{"compound": "(130)-oriented post-perovskite CaO₃Pt surface", "method": "r2SCAN", "surface formation energy [J/m2]": 1.44}
{"compound": "hexagonal Sc₃Si₅ (scandium silicide)", "space_group": "P-62m, #189", "system": "(10-10) face", "method": "r2SCAN", "surface formation energy [J/m2]": 1.04}
{"compound": "tetragonal SrZnF₄ (strontium zinc fluoride)", "space_group": "I4₁/a, #88", "system": "(001) face", "method": "r2SCAN", "surface formation energy [J/m2]": 0.54}
{"compound": "trigonal In₂BiSe (indium bismuth selenide)", "space_group": "P-3m1, #164", "system": "(11-22) face", "method": "r2SCAN+rVV10", "surface formation energy [J/m2]": 0.42}
{"compound": "(01-12)-oriented delafossite CuLaO₂ surface", "space_group": "R-3m, #166", "method": "r2SCAN", "surface formation energy [J/m2]": 0.60}
{"compound": "rhombohedral Y₃Pd₄ intermetallic", "space_group": "R-3, #148", "system": "(4-3-11) face", "method": "r2SCAN", "surface formation energy [J/m2]": 1.24}
{"compound": "tetragonal V₄MoMn intermetallic", "space_group": "P4/mmm, #123", "system": "(203) face", "method": "r2SCAN", "surface formation energy [J/m2]": 2.70}
{"compound": "RbBSe3", "space_group": "P21/c", "system": "(100) surface", "method": "r2SCAN", "surface formation energy [J/m2]": 0.16}
{"compound": "(230)-oriented monoclinic GeN₄SnZn₂ surface", "space_group": "Pc, #7", "method": "r2SCAN+rVV10", "remark": "may be polar", "surface formation energy [J/m2]": 2.04}
{"compound": "orthorhombic Y₁₂Cu₅Sb (yttrium copper antimonide)", "space_group": "Immm, #71", "system": "(011) face", "method": "PBEsol", "surface formation energy [J/m2]": 1.12}
{"compound": "(100)-oriented beta-Al₁₂Mg₁₇ surface", "method": "r2SCAN", "surface formation energy [J/m2]": 0.79}
{"compound": "Ag2CdSiSe2S2", "space_group": "C2", "system": "(100) surface", "method": "r2SCAN", "remark": "may be polar", "surface formation energy [J/m2]": 0.94}
{"compound": "hexagonal ZrBeB (zirconium beryllium boride)", "space_group": "P6₃/mmc, #194", "system": "(20-23) face", "method": "r2SCAN", "surface formation energy [J/m2]": 2.63}
{"compound": "Hf2AlN MAX phase", "space_group": "P63/mmc", "system": "(20-21) surface", "method": "r2SCAN", "surface formation energy [J/m2]": 1.87}
{"compound": "rhombohedral Ta₂NbC₂ (tantalum niobium carbide)", "space_group": "R-3m, #166", "system": "(01-15) face", "method": "PBEsol", "surface formation energy [J/m2]": 2.32}
{"compound": "hexagonal DyPtAs (dysprosium platinum arsenide)", "space_group": "P6₃/mmc, #194", "system": "(10-14) face", "method": "r2SCAN", "surface formation energy [J/m2]": 1.12}
{"compound": "hexagonal Ni₃GaSn₂ intermetallic", "space_group": "P6/mmm, #191", "system": "(10-10) face, spin-restricted", "method": "r2SCAN", "surface formation energy [J/m2]": 1.19}
{"compound": "(101)-oriented orthorhombic N₂OZr₆ surface", "space_group": "Pnnm, #58", "method": "r2SCAN", "surface formation energy [J/m2]": 2.22}
{"compound": "orthorhombic ThNi₃B (thorium nickel boride)", "space_group": "Imma, #74", "system": "(010) face, spin-restricted", "method": "r2SCAN+rVV10", "surface formation energy [J/m2]": 2.32}
{"compound": "(100)-oriented tetragonal thallium gallium telluride surface", "space_group": "I4/mcm, #140", "method": "r2SCAN", "surface formation energy [J/m2]": 0.19}
{"compound": "(021)-oriented monoclinic Ge₄O₁₂TiZr₃ surface", "space_group": "Pm, #6", "method": "r2SCAN", "surface formation energy [J/m2]": 0.61}
{"compound": "orthorhombic Hf₂Pd₂Au intermetallic", "space_group": "Cmcm, #63", "system": "(001) face", "method": "r2SCAN", "remark": "perhaps lowered by a distortion", "surface formation energy [J/m2]": 1.64}
{"compound": "Sr9Ca17BeO27", "space_group": "R3m", "system": "(11-20) surface", "method": "r2SCAN", "surface formation energy [J/m2]": 1.44}
{"compound": "rhombohedral Li₃Ga₂ intermetallic", "space_group": "R-3m, #166", "system": "(01-12) face", "method": "r2SCAN", "surface formation energy [J/m2]": 0.79}
{"compound": "(112)-oriented tetragonal barium ditelluride surface", "space_group": "I4/mcm, #140", "method": "r2SCAN+rVV10", "surface formation energy [J/m2]": 0.49}
{"compound": "orthorhombic Ba₂ThO₄ (barium thorium oxide)", "space_group": "Pbam, #55", "system": "(010) face", "method": "r2SCAN", "surface formation energy [J/m2]": 0.74}
{"compound": "tetragonal Zr₂Ni₂Ag intermetallic", "space_group": "P4/mbm, #127", "system": "(111) face, spin-restricted", "method": "r2SCAN", "surface formation energy [J/m2]": 1.91}
{"compound": "TbMn4Al8", "space_group": "I4/mmm", "system": "(111) surface", "method": "r2SCAN", "surface formation energy [J/m2]": 1.57}
{"compound": "tetragonal MgScSe₂ (magnesium scandium selenide)", "space_group": "P4/mmm, #123", "system": "(110) face", "method": "r2SCAN", "surface formation energy [J/m2]": 0.44}
{"compound": "orthorhombic Ag₂BiO₃ (silver bismuth oxide)", "space_group": "Pnn2, #34", "system": "(112) face", "method": "r2SCAN", "remark": "may be polar", "surface formation energy [J/m2]": 0.66}
{"compound": "tetragonal Fe₈Co intermetallic", "space_group": "I4/mmm, #139", "system": "(211) face", "method": "r2SCAN", "surface formation energy [J/m2]": 2.71}
{"compound": "tetragonal GdNiGa₃Ge (gadolinium nickel gallium germanide)", "space_group": "I4/mmm, #139", "system": "(118) face", "method": "r2SCAN", "surface formation energy [J/m2]": 0.86}